rutile O2Ti (space group #136), Ga_{Ti}, spin magnetic moments of 2 and 1 μB in charge states +1 and 0, respectively; DFT-HSE06 (remark: depends on the cell's size; from an extrapolated curve; such values missed their lab check); reorganization energy in charge state +1, from the optimized geometry of charge state 0: 1.15 eV; HR factor, q = +1, starting at the q = 0 geometry: 34
AlN, N_{i}, spin magnetic moments of 1 and 2 μB in charge states +2 and +1, respectively; DFT-HSE06 (remark: such values missed their lab check); reorganization energy in charge state +2, from the optimized geometry of charge state +1: 0.99 eV; HR factor, q = +2, starting at the q = +1 geometry: 26; effective vibrational energy ħΩ of the charge +2 state along the +2/+1 configuration coordinate: 32 meV; reorganization energy in charge state +1, from the optimized geometry of charge state +2: 1.58 eV; HR factor, q = +1, starting at the q = +2 geometry: 25; effective vibrational energy ħΩ of the charge +1 state along the +2/+1 configuration coordinate: 59 meV
GaInO4Zn (space group #10), W_{In}–Hf_{In} pair, cation-ordered, two In sites, one 6-fold O-coordinated at a mean 2.19 Å, the other 6-fold O-coordinated at a mean 2.19 Å, total moment 1 μB (charge +3) and 2 μB (charge +2), metastable at charge +2; DD-r²SCAN (remark: the pair isn't bound at some charges; such values missed their lab check); reorganization energy in charge state +3, from the optimized geometry of charge state +2: 1.05 eV; HR factor, q = +3, starting at the q = +2 geometry: 22; effective vibrational energy ħΩ of the charge +3 state along the +3/+2 configuration coordinate: 42 meV; reorganization energy in charge state +2, from the optimized geometry of charge state +3: 1.06 eV; HR factor, q = +2, starting at the q = +3 geometry: 23; effective vibrational energy ħΩ of the charge +2 state along the +3/+2 configuration coordinate: 41 meV
OZn, V_{O}–Mg_{Zn} pair, spin magnetic moments of 0 and 1 μB in charge states +2 and +1, respectively; DFT-HSE06 (remark: one charge is never the lowest (negative U); the pair isn't bound at some charges; such values missed their lab check); reorganization energy in charge state +2, from the optimized geometry of charge state +1: 1.35 eV; HR factor, q = +2, starting at the q = +1 geometry: 67; effective vibrational energy ħΩ of the charge +2 state along the +2/+1 configuration coordinate: 18 meV; effective vibrational energy ħΩ of the charge +1 state along the +2/+1 configuration coordinate: 16 meV; free-to-bound emission linewidth at 0 K (hole capture in charge state +1): 0.42 eV
monoclinic HfO2, V_{O}–V_{Hf} pair, O site in a shell of 3 Hf, mean radius 2.08 Å, charge states -1 and -2 with net moments of 1 μB and 0 μB respectively; HISS (remark: one charge is never the lowest (negative U); such values missed their lab check); reorganization energy in charge state -1, from the optimized geometry of charge state -2: 1.66 eV; HR factor, q = -1, starting at the q = -2 geometry: 48; effective vibrational energy ħΩ of the charge -1 state along the -1/-2 configuration coordinate: 31 meV; reorganization energy in charge state -2, from the optimized geometry of charge state -1: 1.78 eV; HR factor, q = -2, starting at the q = -1 geometry: 48; effective vibrational energy ħΩ of the charge -2 state along the -1/-2 configuration coordinate: 34 meV
cubic diamond (C), H_{i}–S_{C} pair, spin magnetic moments of 0 and 1 μB in charge states +1 and 0, respectively; HISS (remark: such values missed their lab check); reorganization energy in charge state +1, from the optimized geometry of charge state 0: 0.60 eV; HR factor, q = +1, starting at the q = 0 geometry: 8.5; effective vibrational energy ħΩ of the charge +1 state along the +1/0 configuration coordinate: 71 meV; reorganization energy in charge state 0, from the optimized geometry of charge state +1: 0.48 eV; HR factor, q = 0, starting at the q = +1 geometry: 7.2; effective vibrational energy ħΩ of the charge 0 state along the +1/0 configuration coordinate: 66 meV
tungstenite (S2W) (space group #194), V_{W}, spin magnetic moments of 2 and 1 μB in charge states -2 and -3, respectively; DFT-r2SCAN (remark: the spin is unsure; one charge would lose its carrier to a band; an unsure charge correction; such values missed their lab check); reorganization energy in charge state -2, from the optimized geometry of charge state -3: 0.06 eV; HR factor, q = -2, starting at the q = -3 geometry: 3.4; effective vibrational energy ħΩ of the charge -2 state along the -2/-3 configuration coordinate: 17 meV; reorganization energy in charge state -3, from the optimized geometry of charge state -2: 0.05 eV; HR factor, q = -3, starting at the q = -2 geometry: 3.1; effective vibrational energy ħΩ of the charge -3 state along the -2/-3 configuration coordinate: 17 meV
cubic BN, N_{B}, spin magnetic moments of 0 and 1 μB in charge states +2 and +1, respectively; DFT-r2SCAN (remark: such values missed their lab check); reorganization energy in charge state +2, from the optimized geometry of charge state +1: 1.17 eV; HR factor, q = +2, starting at the q = +1 geometry: 14; effective vibrational energy ħΩ of the charge +2 state along the +2/+1 configuration coordinate: 77 meV; reorganization energy in charge state +1, from the optimized geometry of charge state +2: 2.51 eV; HR factor, q = +1, starting at the q = +2 geometry: 29; effective vibrational energy ħΩ of the charge +1 state along the +2/+1 configuration coordinate: 85 meV
cubic O3Y2 (space group #206), O_{i}, spin magnetic moments of 1 and 0 μB in charge states -1 and -2, respectively; HISS (remark: one charge is never the lowest (negative U); such values missed their lab check); reorganization energy in charge state -1, from the optimized geometry of charge state -2: 1.52 eV; HR factor, q = -1, starting at the q = -2 geometry: 42; effective vibrational energy ħΩ of the charge -1 state along the -1/-2 configuration coordinate: 32 meV; reorganization energy in charge state -2, from the optimized geometry of charge state -1: 1.75 eV; HR factor, q = -2, starting at the q = -1 geometry: 45; effective vibrational energy ħΩ of the charge -2 state along the -1/-2 configuration coordinate: 35 meV
GaN, V_{N}–Be_{Ga} pair, spin magnetic moments of 0 and 1 μB in charge states +2 and +1, respectively; DFT-r2SCAN (remark: one charge is never the lowest (negative U); such values missed their lab check); reorganization energy in charge state +2, from the optimized geometry of charge state +1: 0.86 eV; HR factor, q = +2, starting at the q = +1 geometry: 39; effective vibrational energy ħΩ of the charge +2 state along the +2/+1 configuration coordinate: 19 meV; reorganization energy in charge state +1, from the optimized geometry of charge state +2: 0.97 eV; HR factor, q = +1, starting at the q = +2 geometry: 41; effective vibrational energy ħΩ of the charge +1 state along the +2/+1 configuration coordinate: 21 meV
beta-N4Si3, V_{N}–C_{Si} pair, at the N site with 3 Si neighbors (average distance 1.74 Å), spin moment 0 μB in the -1 charge state and 1 μB in the -2 charge state, with the -1 charge state in a metastable structure; DD-r²SCAN (remark: such values missed their lab check); reorganization energy in charge state -1, from the optimized geometry of charge state -2: 0.93 eV; HR factor, q = -1, starting at the q = -2 geometry: 11; effective vibrational energy ħΩ of the charge -1 state along the -1/-2 configuration coordinate: 78 meV; reorganization energy in charge state -2, from the optimized geometry of charge state -1: 0.94 eV; HR factor, q = -2, starting at the q = -1 geometry: 11; effective vibrational energy ħΩ of the charge -2 state along the -1/-2 configuration coordinate: 78 meV
alpha-quartz O2Si (space group #154), P_{Si}–P_{Si} pair, N↑ − N↓ equivalent to 1 μB at q = -1 and 0 μB at q = -2, higher-lying local minimum at q = -1; DFT-r2SCAN (remark: one charge is never the lowest (negative U); such values missed their lab check); reorganization energy in charge state -1, from the optimized geometry of charge state -2: 1.65 eV; reorganization energy in charge state -2, from the optimized geometry of charge state -1: 1.77 eV
bixbyite In2O3 (space group #206), Se_{O}, spin magnetic moments of 0 and 1 μB in charge states +4 and +3, respectively; HISS (remark: it has rearranged away from the named sites; one charge is never the lowest (negative U); such values missed their lab check); reorganization energy in charge state +4, from the optimized geometry of charge state +3: 2.42 eV; HR factor, q = +4, starting at the q = +3 geometry: 66; effective vibrational energy ħΩ of the charge +4 state along the +4/+3 configuration coordinate: 35 meV; effective vibrational energy ħΩ of the charge +3 state along the +4/+3 configuration coordinate: 22 meV
diamond-cubic Ge (space group Fd-3m), As on Ge's site next to Bi on Ge's site, net spin 0 μB at charge +2 and 1 μB at charge +1; DD-r²SCAN (remark: one charge is never the lowest (negative U); the pair isn't bound at some charges; from an extrapolated curve; such values missed their lab check); reorganization energy in charge state +1, from the optimized geometry of charge state +2: 0.08 eV; HR factor, q = +1, starting at the q = +2 geometry: 8.4
zinc-blende SiGe (space group F-43m), vacancy of Ge next to interstitial O, an ordered alloy, net spin 0 μB at charge 0 and 1 μB at charge -1, in a metastable form at charge -1; DFT-HSE06 (remark: such values missed their lab check); reorganization energy in charge state 0, from the optimized geometry of charge state -1: 0.16 eV; HR factor, q = 0, starting at the q = -1 geometry: 13; effective vibrational energy ħΩ of the charge 0 state along the 0/-1 configuration coordinate: 12 meV; reorganization energy in charge state -1, from the optimized geometry of charge state 0: 0.17 eV; HR factor, q = -1, starting at the q = 0 geometry: 14; effective vibrational energy ħΩ of the charge -1 state along the 0/-1 configuration coordinate: 12 meV
O4SiZr (space group #141), V_{Si}, spin magnetic moments of 1 and 0 μB in charge states -3 and -4, respectively; DD-r²SCAN (remark: one charge is never the lowest (negative U); such values missed their lab check); reorganization energy in charge state -3, from the optimized geometry of charge state -4: 1.71 eV; HR factor, q = -3, starting at the q = -4 geometry: 44; effective vibrational energy ħΩ of the charge -3 state along the -3/-4 configuration coordinate: 34 meV; reorganization energy in charge state -4, from the optimized geometry of charge state -3: 1.78 eV; HR factor, q = -4, starting at the q = -3 geometry: 44; effective vibrational energy ħΩ of the charge -4 state along the -3/-4 configuration coordinate: 36 meV
β-Ga2O3 (space group #12), O_{i}–H_{i} pair, spin magnetic moments of 1 and 0 μB in charge states +2 and +1, respectively; DD-r²SCAN (remark: the pair isn't bound at some charges; such values missed their lab check); reorganization energy in charge state +2, from the optimized geometry of charge state +1: 1.57 eV; HR factor, q = +2, starting at the q = +1 geometry: 45; effective vibrational energy ħΩ of the charge +2 state along the +2/+1 configuration coordinate: 31 meV; reorganization energy in charge state +1, from the optimized geometry of charge state +2: 1.85 eV; HR factor, q = +1, starting at the q = +2 geometry: 42; effective vibrational energy ħΩ of the charge +1 state along the +2/+1 configuration coordinate: 41 meV
α-Al2O3, Fe_{i}, spin magnetic moments of 2 and 1 μB in charge states +4 and +3, respectively; DFT-r2SCAN (remark: an unsure charge correction; one charge would lose its carrier to a band; such values missed their lab check); reorganization energy in charge state +4, from the optimized geometry of charge state +3: 0.88 eV; HR factor, q = +4, starting at the q = +3 geometry: 11; effective vibrational energy ħΩ of the charge +4 state along the +4/+3 configuration coordinate: 71 meV; reorganization energy in charge state +3, from the optimized geometry of charge state +4: 0.94 eV; HR factor, q = +3, starting at the q = +4 geometry: 11; effective vibrational energy ħΩ of the charge +3 state along the +4/+3 configuration coordinate: 74 meV
ordered Hf0.5Zr0.5O2 (space group #7), Al_{Hf}, spin magnetic moments of 1 and 0 μB in charge states 0 and -1, respectively; DD-r²SCAN (remark: the same atoms are lower as another defect; such values missed their lab check); reorganization energy in charge state 0, from the optimized geometry of charge state -1: 1.35 eV; HR factor, q = 0, starting at the q = -1 geometry: 39; effective vibrational energy ħΩ of the charge 0 state along the 0/-1 configuration coordinate: 30 meV; reorganization energy in charge state -1, from the optimized geometry of charge state 0: 1.55 eV; HR factor, q = -1, starting at the q = 0 geometry: 40; effective vibrational energy ħΩ of the charge -1 state along the 0/-1 configuration coordinate: 34 meV
Si, C_{Si}–Bi_{Si} pair, spin magnetic moments of 1 and 0 μB in charge states 0 and -1, respectively; DD-r²SCAN (remark: such values missed their lab check); reorganization energy in charge state 0, from the optimized geometry of charge state -1: 0.14 eV; HR factor, q = 0, starting at the q = -1 geometry: 5.2; effective vibrational energy ħΩ of the charge 0 state along the 0/-1 configuration coordinate: 28 meV; reorganization energy in charge state -1, from the optimized geometry of charge state 0: 0.12 eV; HR factor, q = -1, starting at the q = 0 geometry: 4.6; effective vibrational energy ħΩ of the charge -1 state along the 0/-1 configuration coordinate: 27 meV
monoclinic O2Zr (space group #14), Se_{O}, at the O site with 3 Zr neighbors (average distance 2.09 Å), spin moment 0 μB in the +2 charge state and 1 μB in the +1 charge state, with the +2 charge state in a metastable structure; DD-r²SCAN (remark: it has rearranged away from the named sites; one charge is never the lowest (negative U); such values missed their lab check); reorganization energy in charge state +2, from the optimized geometry of charge state +1: 2.04 eV; HR factor, q = +2, starting at the q = +1 geometry: 51; effective vibrational energy ħΩ of the charge +2 state along the +2/+1 configuration coordinate: 37 meV; reorganization energy in charge state +1, from the optimized geometry of charge state +2: 2.02 eV; HR factor, q = +1, starting at the q = +2 geometry: 79; effective vibrational energy ħΩ of the charge +1 state along the +2/+1 configuration coordinate: 23 meV
hexagonal La2O3, C_{La}, N↑ − N↓ equivalent to 0 μB at q = -1 and 1 μB at q = -2, higher-lying local minimum at q = -1; DFT-r2SCAN (remark: it has rearranged away from the named sites; one charge is never the lowest (negative U); the same atoms are lower as another defect; such values missed their lab check); reorganization energy in charge state -1, from the optimized geometry of charge state -2: 1.24 eV; HR factor, q = -1, starting at the q = -2 geometry: 36; effective vibrational energy ħΩ of the charge -1 state along the -1/-2 configuration coordinate: 30 meV; effective vibrational energy ħΩ of the charge -2 state along the -1/-2 configuration coordinate: 29 meV
GaP, V_{Ga}, spin magnetic moments of 2 and 1 μB in charge states -1 and -2, respectively; DD-r²SCAN (remark: such values missed their lab check); reorganization energy in charge state -1, from the optimized geometry of charge state -2: 0.19 eV; HR factor, q = -1, starting at the q = -2 geometry: 11; effective vibrational energy ħΩ of the charge -1 state along the -1/-2 configuration coordinate: 15 meV; reorganization energy in charge state -2, from the optimized geometry of charge state -1: 0.23 eV; HR factor, q = -2, starting at the q = -1 geometry: 13; effective vibrational energy ħΩ of the charge -2 state along the -1/-2 configuration coordinate: 17 meV
N2OSi2 (space group #36), vanadium on the Si site, spin magnetic moments of 0 and 1 μB in charge states +1 and 0, respectively; DFT-r2SCAN (remark: such values missed their lab check); reorganization energy in charge state +1, from the optimized geometry of charge state 0: 0.81 eV; HR factor, q = +1, starting at the q = 0 geometry: 13; effective vibrational energy ħΩ of the charge +1 state along the +1/0 configuration coordinate: 52 meV; reorganization energy in charge state 0, from the optimized geometry of charge state +1: 0.84 eV; HR factor, q = 0, starting at the q = +1 geometry: 13; effective vibrational energy ħΩ of the charge 0 state along the +1/0 configuration coordinate: 52 meV